{"formula": "VTiC2", "sg": "P4/mmm", "xc": "GGA-PBEsol", "bulk modulus B [GPa]": 292}
{"formula": "La2YAl3O9", "sg": "P-3m1", "xc": "GGA-PBE", "bulk modulus B [GPa]": 194}